DFT results

1. tetragonal Ga2ZnSiAs4 in I-42m, tetragonal, under biaxial strain of +2% in the (100) plane: optB86b-vdW calculated band gap 0.43 eV
2. hexagonal CsCuS (cesium copper sulfide) in P63/mmc, hexagonal: HSE06 calculated band gap 1.38 eV
3. Ba2STe in R-3m: LDA (VWN) calculated band gap 1.39 eV
4. orthorhombic Al4GeHfO10 in Amm2, orthorhombic: LMBJ calculated band gap 6.21 eV
5. orthorhombic ordered Hg0.25Mg0.75Te in Amm2, orthorhombic, uniaxially strained by +1% along [001]: r2SCAN calculated band gap 1.28 eV
6. Ag3Cu5 in Cmmm: LDA calculated band gap 0.00 eV
7. NaScS2 in R3m: HSE06 calculated band gap 2.77 eV
8. tetragonal SrTiPt2In intermetallic in I-4m2, tetragonal: rVV10 calculated band gap 0.00 eV
9. trigonal PbGeSi4 in P3m1, trigonal: HSE12s calculated band gap 0.00 eV
10. tetragonal Sc2PdCu intermetallic in P4/mmm, tetragonal: HSE06 calculated band gap 0.00 eV
11. tetragonal TiIrCu2 intermetallic in P4/mmm, tetragonal: PBEsol calculated band gap 0.00 eV
12. SrCa4O5 in C2/m, -1.6% biaxial strain in the (001) plane: HISS calculated band gap 5.97 eV